hexagonal Sn₃Pd₂IrLa₃ (P-62m, no. 189) / DFT (r2SCAN) / La 5d orbital occupancy per atom 2.1 / occupied La 5d band center relative to the Fermi level -2.33 eV / La 4f orbital occupancy per atom 0.2 / occupied La 4f band center relative to the Fermi level -1.75 eV / Ir 5d orbital occupancy per atom 8.1 / occupied Ir 5d band center relative to the Fermi level -2.46 eV
tetragonal GaFe₄Ti₅ (P4/mmm, no. 123) / DFT (r2SCAN) / Ti 3d orbital occupancy per atom 2.9 / occupied Ti 3d band center relative to the Fermi level -1.96 eV / Fe 3d orbital occupancy per atom 6.9 / occupied Fe 3d band center relative to the Fermi level -2.05 eV / Ga 4s orbital occupancy per atom 1.2 / occupied Ga 4s band center relative to the Fermi level -7.08 eV
Rb2NiF4 (I4/mmm) / r²SCAN+U / Rb 4p orbital occupancy per atom 6.0 / occupied Rb 4p band centre relative to the VBM -7.94 eV / Ni 3d orbital occupancy per atom 8.2 / occupied Ni 3d band centre relative to the VBM -1.47 eV / F 2p orbital occupancy per atom 5.8 / occupied F 2p band centre relative to the VBM -2.09 eV
tetragonal Ag₂Y (I4/mmm, no. 139) / DFT (r2SCAN) / Y 4d orbital occupancy per atom 2.3 / occupied Y 4d band center relative to the Fermi level -2.20 eV / Ag 4d orbital occupancy per atom 9.8 / occupied Ag 4d band center relative to the Fermi level -5.19 eV
rhombohedral GaNa₂CsF₆ (R3, no. 146) / DFT (r2SCAN) / F 2p orbital occupancy per atom 5.7 / occupied F 2p band centre relative to the VBM -1.05 eV
trigonal PbIrCsH₆ (P3m1, no. 156) / DFT (r2SCAN) / Pb 6p orbital occupancy per atom 1.7 / occupied Pb 6p band centre relative to the VBM -2.83 eV / H 1s orbital occupancy per atom 1.2 / occupied H 1s band centre relative to the VBM -3.13 eV
tetragonal ordered SrPt₂Sb₀.₅As₁.₅ (P-4m2, no. 115) / DFT (r2SCAN) / Pt 5d orbital occupancy per atom 9.0 / occupied Pt 5d band center relative to the Fermi level -3.54 eV / Sb 5s orbital occupancy per atom 1.7 / occupied Sb 5s band center relative to the Fermi level -9.90 eV / Sb 5p orbital occupancy per atom 3.5 / occupied Sb 5p band center relative to the Fermi level -4.06 eV
tetragonal GaCd₂AgS₄ (I-42m, no. 121) / DFT (r2SCAN) / Ga 4p orbital occupancy per atom 1.7 / S 3p orbital occupancy per atom 5.0 / occupied S 3p band centre relative to the VBM -2.59 eV
monoclinic TbVO₈Se₂ (P2₁/m, no. 11) / DFT (r2SCAN) / O 2p orbital occupancy per atom 4.8 / occupied O 2p band centre relative to the VBM -2.73 eV
tetragonal SnPtSc₂ (P4/mmm, no. 123) / DFT (r2SCAN) / Sn 5p orbital occupancy per atom 3.1 / occupied Sn 5p band center relative to the Fermi level -3.15 eV
monoclinic C₁₇H₁₃NO₄ (P2₁, no. 4) / r²SCAN+rVV10 / C 2p orbital occupancy per atom 2.7 / occupied C 2p band centre relative to the VBM -4.67 eV / H 1s orbital occupancy per atom 0.7 / occupied H 1s band centre relative to the VBM -5.77 eV / O 2p orbital occupancy per atom 4.7 / occupied O 2p band centre relative to the VBM -3.03 eV
tetragonal NbCu₂EuSr₂O₈ (I4/mcm, no. 140) / r²SCAN+U / Nb 4d orbital occupancy per atom 2.5 / occupied Nb 4d band centre relative to the VBM -4.54 eV / O 2p orbital occupancy per atom 5.1 / occupied O 2p band centre relative to the VBM -2.86 eV
triclinic CaThP₂O₈ (P-1, no. 2) / DFT (r2SCAN) / O 2p orbital occupancy per atom 5.0 / occupied O 2p band centre relative to the VBM -2.56 eV
hexagonal Sn₆Fe₆Lu (P6/mmm, no. 191) / DFT (r2SCAN) / Sn 5s orbital occupancy per atom 1.4 / occupied Sn 5s band center relative to the Fermi level -8.13 eV / Sn 5p orbital occupancy per atom 2.9 / occupied Sn 5p band center relative to the Fermi level -3.89 eV
cubic Al₁₂Tc (Im-3, no. 204) / DFT (r2SCAN) / Tc 4d orbital occupancy per atom 6.5 / occupied Tc 4d band center relative to the Fermi level -2.61 eV / Al 3p orbital occupancy per atom 2.1 / occupied Al 3p band center relative to the Fermi level -4.12 eV
orthorhombic Al₃Pt₄Mg (Pmma, no. 51) / DFT (r2SCAN) / Pt 5d orbital occupancy per atom 9.1 / occupied Pt 5d band center relative to the Fermi level -4.30 eV / Al 3p orbital occupancy per atom 2.3 / occupied Al 3p band center relative to the Fermi level -5.00 eV
Ba2ScO3Cl (P4/nmm) / DFT (r2SCAN) / Ba 5p orbital occupancy per atom 6.0 / occupied Ba 5p band centre relative to the VBM -10.80 eV / Sc 3d orbital occupancy per atom 1.3 / occupied Sc 3d band centre relative to the VBM -1.80 eV / O 2p orbital occupancy per atom 5.2 / occupied O 2p band centre relative to the VBM -1.30 eV
monoclinic FeCo₂Se₄ (C2/m, no. 12) / DFT (r2SCAN) / Co 3d orbital occupancy per atom 7.8 / occupied Co 3d band center relative to the Fermi level -1.95 eV / Fe 3d orbital occupancy per atom 6.5 / occupied Fe 3d band center relative to the Fermi level -3.16 eV / Se 4p orbital occupancy per atom 4.5 / occupied Se 4p band center relative to the Fermi level -4.03 eV
tetragonal V₄SiAs₂ (I4/mcm, no. 140) / DFT (r2SCAN) / V 3d orbital occupancy per atom 4.0 / occupied V 3d band center relative to the Fermi level -2.08 eV / Si 3p orbital occupancy per atom 3.0 / As 4s orbital occupancy per atom 1.6 / occupied As 4s band center relative to the Fermi level -11.87 eV / As 4p orbital occupancy per atom 3.8
tetragonal Ga₃Ru₄Ti (I4/mmm, no. 139) / DFT (r2SCAN) / Ti 3d orbital occupancy per atom 2.7 / occupied Ti 3d band center relative to the Fermi level -2.29 eV / Ru 4d orbital occupancy per atom 7.4 / occupied Ru 4d band center relative to the Fermi level -2.18 eV / Ga 4s orbital occupancy per atom 1.0 / occupied Ga 4s band center relative to the Fermi level -7.39 eV
CCl2F2 (Fdd2) / r²SCAN+rVV10 / C 2p orbital occupancy per atom 1.4 / occupied C 2p band centre relative to the VBM -6.72 eV / Cl 3p orbital occupancy per atom 5.0 / occupied Cl 3p band centre relative to the VBM -1.31 eV / F 2p orbital occupancy per atom 5.3 / occupied F 2p band centre relative to the VBM -4.75 eV
orthorhombic CdCsHSe₂ (Cmme, no. 67) / r²SCAN+rVV10 / Se 4p orbital occupancy per atom 5.0 / occupied Se 4p band centre relative to the VBM -1.64 eV
Tl3CeSc2S6 (C2/m) / r²SCAN+rVV10 / Sc 3d orbital occupancy per atom 1.6 / S 3p orbital occupancy per atom 4.7 / occupied S 3p band centre relative to the VBM -3.52 eV
monoclinic C₁₀H₂₁NO₃ (P2₁, no. 4) / r²SCAN+rVV10 / N 2p orbital occupancy per atom 2.5 / occupied N 2p band centre relative to the VBM -6.29 eV
trigonal Zn₃Mg₂Sc (P-3m1, no. 164) / DFT (r2SCAN) / Sc 3d orbital occupancy per atom 2.5 / occupied Sc 3d band center relative to the Fermi level -1.72 eV / Zn 3d orbital occupancy per atom 10 / occupied Zn 3d band center relative to the Fermi level -7.58 eV
orthorhombic CeSr₂O₄ (Pbam, no. 55) / DFT (r2SCAN) / Ce 5d orbital occupancy per atom 1.5 / occupied Ce 5d band centre relative to the VBM -2.04 eV / Ce 4f orbital occupancy per atom 0.9 / occupied Ce 4f band centre relative to the VBM -0.76 eV / O 2p orbital occupancy per atom 5.0 / occupied O 2p band centre relative to the VBM -1.29 eV
tetragonal CoAc₂TlO₆ (P4mm, no. 99) / r²SCAN+U / Tl 6s orbital occupancy per atom 0.7 / occupied Tl 6s band centre relative to the VBM -5.86 eV / Tl 6p orbital occupancy per atom 0.7 / occupied Tl 6p band centre relative to the VBM -3.22 eV / Co 3d orbital occupancy per atom 6.8 / occupied Co 3d band centre relative to the VBM -4.36 eV
monoclinic LiGe₂O₆As (C2/c, no. 15) / DFT (r2SCAN) / Ge 4s orbital occupancy per atom 0.5 / occupied Ge 4s band centre relative to the VBM -8.40 eV / Ge 4p orbital occupancy per atom 1.0 / occupied Ge 4p band centre relative to the VBM -5.25 eV / As 4s orbital occupancy per atom 1.5 / occupied As 4s band centre relative to the VBM -7.16 eV
monoclinic Tl₂(C₂H₂O₄)(C₂O₄) (P2₁/c, no. 14) / r²SCAN+rVV10 / Tl 6s orbital occupancy per atom 1.9 / occupied Tl 6s band centre relative to the VBM -2.40 eV / Tl 6p orbital occupancy per atom 0.5 / occupied Tl 6p band centre relative to the VBM -3.87 eV / H 1s orbital occupancy per atom 0.4 / occupied H 1s band centre relative to the VBM -9.32 eV
elpasolite Cs2KInF6 (Fm-3m) / DFT (r2SCAN) / Cs 5p orbital occupancy per atom 5.9 / occupied Cs 5p band centre relative to the VBM -4.45 eV / K 3p orbital occupancy per atom 6.0 / occupied K 3p band centre relative to the VBM -8.99 eV / In 5s orbital occupancy per atom 0.4 / occupied In 5s band centre relative to the VBM -3.32 eV
tetragonal Zn₂Ni₉Mn (P4/mmm, no. 123) / DFT (r2SCAN) / Mn 3d orbital occupancy per atom 5.7 / occupied Mn 3d band center relative to the Fermi level -2.59 eV / Ni 3d orbital occupancy per atom 8.9 / occupied Ni 3d band center relative to the Fermi level -1.95 eV / Zn 3d orbital occupancy per atom 10 / occupied Zn 3d band center relative to the Fermi level -7.28 eV
cubic BiPtHo (F-43m, no. 216) / DFT (r2SCAN) / Ho 5d orbital occupancy per atom 2.1 / occupied Ho 5d band center relative to the Fermi level -3.07 eV / Pt 5d orbital occupancy per atom 9.0 / occupied Pt 5d band center relative to the Fermi level -3.87 eV / Bi 6s orbital occupancy per atom 1.7 / occupied Bi 6s band center relative to the Fermi level -11.84 eV